Calculated properties

CuAl (space group P4mm, tetragonal) by AM05 -> DOS near E<sub>F</sub> (about ±0.2 eV) 0.307 states/eV per atom
MgO, +1.5% shear strain between [001] and [110] by DFT (LDA) -> strain energy E<sub>s</sub> 1.000 meV atom⁻¹, shearing stress (τ) 2.326 GPa
Mn<sub>2</sub>FeZn (space group P4/mmm, tetragonal) by DFT (PBEsol) -> DOS near E<sub>F</sub> (about ±0.2 eV) 0.792 states/eV per atom, Fermi velocity averaged over the Fermi surface 2.568 10⁵ m/s, spin polarization near E<sub>F</sub> 31.89 %, G<sub>VRH</sub> 74.30 GPa, VRH Young's modulus 196.8 GPa, C<sub>11</sub> 317.6 GPa
LiSc<sub>2</sub>TaO<sub>6</sub> (space group R3, rhombohedral), +0.75% biaxial strain in the (0001) plane by QSGW -> calculated electronic band gap 7.65 eV
La<sub>2</sub>Ni<sub>3</sub>PdAs<sub>4</sub> (space group C222, orthorhombic) by DFT (r2SCAN) -> DOS near E<sub>F</sub> (about ±0.4 eV) 0.470 states/eV per atom, maximum phonon frequency at Γ (simulation cell) 234.9 cm^-1
PbSiO<sub>3</sub> (space group Pm-3m, cubic), -3% biaxial strain in the (001) plane by DFT (r2SCAN) (remark: doubtful: two programs disagree under PBEsol) -> lowest Γ-point phonon frequency excluding acoustic modes (imaginary reported as negative) -258.8 cm^-1
LaLuP<sub>2</sub> (space group P4/mmm, tetragonal) by hybrid DFT (HSE06) -> calculated electronic band gap 0.00 eV
PbGe2Si5 (space group R3m) by SevenNet-l3i5 (machine-learned potential) -> G<sub>VRH</sub> 28.35 GPa, VRH Young's modulus 73.96 GPa, C<sub>11</sub> 107.0 GPa, C<sub>12</sub> 45.36 GPa, C<sub>13</sub> 41.04 GPa, C<sub>33</sub> 98.98 GPa
Mg<sub>2</sub>Zn<sub>2</sub>S<sub>3</sub>Te (space group R3m, rhombohedral), +1.5% biaxial strain in the (0001) plane by hybrid DFT (HSE06) (remark: without LO-TO splitting) -> top zone-centre optical mode 389 cm^-1
InGa<sub>2</sub>AlAs<sub>4</sub> (space group I-42m, tetragonal) by sX-LDA -> calculated electronic band gap 1.29 eV
V<sub>4</sub>Cu<sub>2</sub>CN (space group P-3m1, trigonal) by DFT (r2SCAN) -> bulk resistivity at room temperature 56.6 micro-ohm cm
RhIrCu<sub>6</sub> (space group P4/mmm, tetragonal) by PET-OMat-S (machine-learned potential) -> C<sub>44</sub> 95.50 GPa, Poisson's ratio (Voigt–Reuss–Hill average) 0.373, polycrystalline longitudinal sound velocity 4.591 km/s, speed of sound (shear waves, polycrystal) 2.067 km/s, Θ<sub>D</sub> (elastic) 298.7 K